DFT results

FeSbO4 (Cmmm, No. 65), neutral Sb vacancy (V_Sb), 24-atom cell by optB88-vdW (remark: doubtful) -> net spin moment of the cell 0.024 μB, largest spin moment on one atom 2.762 μB
Sn5SiGe6 (P3m1, No. 156), neutral Ge vacancy (V_Ge) (site 4 of 6), 36-atom cell by SCAN (remark: doubtful) -> net spin moment of the cell 0.425 μB, largest spin moment on one atom 0.026 μB
WMoS2Se2 (P-6m2, No. 187), neutral Mo vacancy (V_Mo), 24-atom cell by PBE+D3(BJ) (remark: doubtful: the moment doesn't fit the electron count, so bands are partly filled on this k-mesh) -> net spin moment of the cell 1.806 μB, largest spin moment on one atom 0.261 μB
LaScTa2O8 (P1), P substituting for O (site 3 of 8), 1 in 16 by LDA -> net spin moment of the cell 1 μB, largest spin moment on one atom 0.329 μB
ZnNi3O4 (R-3m), Li substituting for Ni, 1 in 12 by r²SCAN -> net spin moment of the cell 1.079 μB, largest spin moment on one atom 1.597 μB
CsRbKCrF6 (F-43m, No. 216), neutral Rb vacancy (V_Rb), 40-atom cell by PBEsol -> net spin moment of the cell 11 μB, largest spin moment on one atom 2.161 μB
defect chalcopyrite ZnIn2Se4, Sn-for-In substitution (Sn_In) (site 2 of 2), under -1% of biaxial strain in the (001) plane, 1 in 10 by PBEsol (remark: doubtful) -> net spin moment of the cell 0.250 μB, largest spin moment on one atom 0.035 μB
yttrium tantalum oxide (YTaO4) (P21, No. 4), F-for-O substitution (F_O) (next to 2 Ta), 12.5% F by RPBE -> net spin moment of the cell 1 μB, largest spin moment on one atom 0.473 μB
CaAgPO4 (Cmcm, No. 63), Hg-for-Ag substitution (Hg_Ag), 1 in 4 by PBE0 (remark: doubtful) -> net spin moment of the cell 0.250 μB, largest spin moment on one atom 0.117 μB
2H-WSe2 (P63/mmc, No. 194), Cl-for-Se substitution (Cl_Se), under -0.5% of biaxial strain in the (0001) plane, 1 in 16 by HSE06 (remark: doubtful) -> net spin moment of the cell 0.500 μB, largest spin moment on one atom 0.079 μB
HfGe5N8 (I-4, No. 82), neutral N vacancy (V_N) (next to 3 Ge), 28-atom cell by PBEsol (remark: doubtful) -> net spin moment of the cell 0.480 μB, largest spin moment on one atom 0.076 μB
zirconium titanium oxide (ZrTi3O8) (C222, No. 21), N-for-O substitution (N_O) (site 2 of 3), 1 in 24 by PBE (remark: doubtful) -> net spin moment of the cell 0.999 μB, largest spin moment on one atom 0.488 μB
CoSb3 skutterudite, neutral Sb vacancy (V_Sb), 32-atom cell by PBE (remark: doubtful) -> net spin moment of the cell 1.003 μB
aluminum gallium oxide (AlGaO3) (R3c, No. 161), neutral Ga vacancy (V_Ga), 40-atom cell by LDA -> net spin moment of the cell 3 μB, largest spin moment on one atom 0.508 μB
PbMg3Se2Te2 (R3m), Ag substituting for Mg (site 1 of 3), 1 in 12 by rSCAN (remark: doubtful) -> net spin moment of the cell 0.916 μB
hafnium zirconium selenide (Hf2ZrSe6) (P-3m1, No. 164), P-for-Se substitution (P_Se) (site 2 of 3), 4.17% P by PBE (remark: doubtful) -> net spin moment of the cell 0.000 μB, largest spin moment on one atom 0.000 μB
potassium platinum selenide (KPt2Se3) (R-3m, No. 166), Au-for-Pt substitution (Au_Pt) (6-fold site), 1 in 8 by PW91 (remark: doubtful) -> net spin moment of the cell 1 μB, largest spin moment on one atom 0.181 μB
Ta3VO10 (Pm), F substituting for O (site 1 of 10), 5% F by PBEsol -> net spin moment of the cell 1 μB, largest spin moment on one atom 0.330 μB
gallium aluminum antimonide (GaAl5Sb6) (P3m1, No. 156), neutral interstitial Sb (Sb_i), 36-atom cell by SCAN (remark: doubtful: the moment doesn't fit the electron count, so bands are partly filled on this k-mesh) -> net spin moment of the cell 0.554 μB, largest spin moment on one atom 0.083 μB
manganese zirconium oxide (MnZrO3) (R-3, No. 148), neutral interstitial Mn (Mn_i), 40-atom cell by LDA -> net spin moment of the cell 3.032 μB, largest spin moment on one atom 4.654 μB
LiInSnO4 (Pmc21), neutral Li vacancy, 28-atom cell by LDA -> net spin moment of the cell 1 μB, largest spin moment on one atom 0.479 μB
Pb5SeTe4 (I4/mmm), Sb substituting for Pb (next to 1 Se and 5 Te), 10% Sb by PBEsol (remark: doubtful) -> net spin moment of the cell 0.259 μB, largest spin moment on one atom 0.072 μB
HfZrO4 (P21/m), N substituting for O (site 4 of 4), 12.5% N by RPBE -> net spin moment of the cell 1 μB, largest spin moment on one atom 0.223 μB
Y3AlN4 (P-43m), neutral Al vacancy, 32-atom cell by r²SCAN -> net spin moment of the cell 2.995 μB, largest spin moment on one atom 0.154 μB
MoSTe, P-for-S substitution (P_S) in a sheet, 14.3% P by PBEsol -> net spin moment of the cell 1 μB, largest spin moment on one atom 0.131 μB
CsCNS (Pnma, No. 62), Sb-for-S substitution (Sb_S), 12.5% Sb by PBE+D3(BJ) -> net spin moment of the cell 1 μB, largest spin moment on one atom 0.304 μB
antifluorite Mg2Ge (Fm-3m), neutral Ge vacancy, 24-atom cell by PBE+D3(BJ) (remark: doubtful: the moment doesn't fit the electron count, so bands are partly filled on this k-mesh) -> net spin moment of the cell 0.814 μB, largest spin moment on one atom 0.025 μB
scandium indium aluminum nitride (Sc2InAl2N5) (R-3m, No. 166), Zr-for-Sc substitution (Zr_Sc), 25% Zr by AM05 (remark: doubtful) -> net spin moment of the cell 0.225 μB, largest spin moment on one atom 0.113 μB
Zn3S2Se (R3, No. 146), In-for-Zn substitution (In_Zn) (site 2 of 4), 1 in 12 by PBEsol+D3 (remark: doubtful) -> net spin moment of the cell 0.331 μB, largest spin moment on one atom 0.105 μB
zirconium tin sulfide (ZrSn2S6), Sb-for-Sn substitution (Sb_Sn) in a sheet, 1 in 6 by revPBE (remark: doubtful) -> net spin moment of the cell 0.490 μB, largest spin moment on one atom 0.040 μB
ZrSiC2 (P3m1, No. 156), vanadium-for-Zr substitution (site 3 of 3), 11.1% V by PBE (remark: doubtful) -> net spin moment of the cell 0.252 μB, largest spin moment on one atom 0.104 μB
SiO2 (P1), neutral H interstitial, 24-atom cell by PBE -> net spin moment of the cell 1 μB, largest spin moment on one atom 0.263 μB